DFT results

## trigonal Ge2SbGaTe5 (space group P3m1), +1.5% equibiaxial strain in (0001)
rev-vdW-DF2 results
volume: 28.6 Å³ per atom

## trigonal Pb3Sn2Si3 (space group P3m1)
RPBE results
energy of formation: 0.34 eV per atom